First-principles data

hexagonal Sc3Pd2Ga3Si in P-62m
functional: r²SCAN
remark: doubtful
mean density of states in a window of roughly ±0.2 eV centred on EF: 0.326 states/eV per atom

tetragonal WAl3 in P4/mmm
functional: WC
remark: doubtful
mean density of states in a window of roughly ±0.2 eV centred on EF: 0.494 states/eV per atom
mean carrier speed at the Fermi energy: 5.795 10⁵ m/s

cubic CdEr3N in Pm-3m
functional: HISS
mean density of states in a window of roughly ±0.2 eV centred on EF: 0.186 states/eV per atom
DOS spin polarization near EF: -15.82 %
largest single-site spin moment (m_max): 2.997 μB

cubic ScCu4In in F-43m, ε = +2.4% along [001], all other strain components zero
functional: GGA-PBEsol
mean density of states in a window of roughly ±0.2 eV centred on EF: 0.116 states/eV per atom
elastic strain energy: 4.946 meV atom⁻¹
σ (uniaxial, tension positive): 4.529 GPa

rhombohedral In5NAs3Sb in R3m, pressure: 0.5 GPa
functional: r2SCAN+SOC
mean density of states in a window of roughly ±0.2 eV centred on EF: 0.073 states/eV per atom

tetragonal Ru2Ni in I4/mmm
functional: SOGGA
mean density of states in a window of roughly ±0.2 eV centred on EF: 1.186 states/eV per atom
mean carrier speed at the Fermi energy: 3.792 10⁵ m/s
VRH shear modulus G: 162.0 GPa
VRH Young's modulus: 411.3 GPa
c11: 557.8 GPa
c12: 131.9 GPa

orthorhombic Ag2SnSe3 in Imm2
functional: LDA
mean density of states in a window of roughly ±0.2 eV centred on EF: 0.126 states/eV per atom

cubic Hf3Zr in Pm-3m
functional: GGA-PBEsol
mean density of states in a window of roughly ±0.2 eV centred on EF: 1.472 states/eV per atom
mean carrier speed at the Fermi energy: 4.127 10⁵ m/s
polarization-averaged intraband plasma energy: 6.358 eV
directionally averaged resistivity–mean free path product: 6.077 10⁻¹⁶ Ω m²

CaIr2B2 in Fddd, on the lattice of SrIr2B2
functional: GGA-PBEsol
mean density of states in a window of roughly ±0.2 eV centred on EF: 0.170 states/eV per atom

trigonal CuIn2SnBi in P3m1
functional: HSE
mean density of states in a window of roughly ±0.2 eV centred on EF: 0.443 states/eV per atom

orthorhombic NbPt2 in Immm, (001) in-plane biaxial strain of +1.6%
functional: SOGGA11
mean density of states in a window of roughly ±0.2 eV centred on EF: 0.583 states/eV per atom
mean carrier speed at the Fermi energy: 5.948 10⁵ m/s
elastic strain energy: 10.80 meV atom⁻¹
mean in-plane normal stress in the tension-positive convention: 7.014 GPa

L12 TiPd3 in Pm-3m, (111) in-plane biaxial strain of -1.5%
functional: r2SCAN+rVV10
remark: doubtful: the average over energy may be far from the value at the Fermi level itself, and can even change the other way
mean density of states in a window of roughly ±0.2 eV centred on EF: 0.459 states/eV per atom

hexagonal Ta2P3 in P-6m2, same cell size and shape as Mo2P3
functional: HSE12s
mean density of states in a window of roughly ±0.2 eV centred on EF: 0.425 states/eV per atom

CaYB4 in P6/mmm
functional: GGA-PBEsol
mean density of states in a window of roughly ±0.2 eV centred on EF: 0.268 states/eV per atom
VRH shear modulus G: 130.0 GPa
VRH Young's modulus: 300.7 GPa
c11: 336.5 GPa
c12: 47.16 GPa
c13: 60.45 GPa

Ba2Sr2Pd in P4/mmm
functional: rMS-RPBEl
mean density of states in a window of roughly ±0.2 eV centred on EF: 0.807 states/eV per atom

tetragonal BaFeRhP2 in I-4m2, ε = +1% along [001], all other strain components zero
functional: GGA-PBEsol
mean density of states in a window of roughly ±0.2 eV centred on EF: 0.444 states/eV per atom
elastic strain energy: 0.727 meV atom⁻¹
σ (uniaxial, tension positive): 1.245 GPa

cubic Rb2HgF6 in Fm-3m
functional: HSE
remark: doubtful: a missing or small moment may come from starting with too little spin, or none
mean density of states in a window of roughly ±0.2 eV centred on EF: 0.950 states/eV per atom

CaRh3GaGe in P-6m2
functional: GGA-PBEsol
remark: doubtful
mean density of states in a window of roughly ±0.2 eV centred on EF: 0.575 states/eV per atom

orthorhombic Pt5IrGe2Si in Amm2
functional: OFR2
mean density of states in a window of roughly ±0.2 eV centred on EF: 0.293 states/eV per atom

hexagonal Nb3CoAl3Ga2 in P-62m
functional: HSE
mean density of states in a window of roughly ±0.2 eV centred on EF: 0.331 states/eV per atom
DOS spin polarization near EF: -5.92 %
largest single-site spin moment (m_max): 1.439 μB

tetragonal MgIn3 in I4/mmm, same cell size and shape as TiIn3
functional: WC
mean density of states in a window of roughly ±0.2 eV centred on EF: 0.369 states/eV per atom
mean carrier speed at the Fermi energy: 13.52 10⁵ m/s

tetragonal V7Cr in I4/mmm, (001) in-plane biaxial strain of +3%
functional: r2SCAN-L
mean density of states in a window of roughly ±0.2 eV centred on EF: 1.684 states/eV per atom
elastic strain energy: 18.52 meV atom⁻¹
mean in-plane normal stress in the tension-positive convention: 6.873 GPa

CrB-type YGe in Cmcm, under uniaxial strain of -1.2% in the [100] direction
functional: MS-B86bl
mean density of states in a window of roughly ±0.2 eV centred on EF: 0.495 states/eV per atom
mean carrier speed at the Fermi energy: 4.695 10⁵ m/s
elastic strain energy: 1.216 meV atom⁻¹
σ (uniaxial, tension positive): -1.322 GPa

monoclinic TaWV2C4 in P2/m
functional: optB88-vdW
mean density of states in a window of roughly ±0.2 eV centred on EF: 0.487 states/eV per atom